First-principles data

Q: What does HSE06 give for NaAlO2 in I-42d?
A: The calculated E_g^dir is 6.010 eV.

Task: estimate the PBEsol result for ordered Cd0.8Zn0.2Se0.4Te0.6 in #160.
Answer: calculated E_g^dir 0.217 eV

Task: estimate the rMS-RPBEl result for ordered In0.5Al0.5P0.5As0.5 in #25 (ε_[001] = -1.5%, uniaxial).
Answer: calculated E_g^dir 1.124 eV

Task: estimate the revM11 result for PtMg2O4 in #55.
Answer: calculated E_g^dir 9.902 eV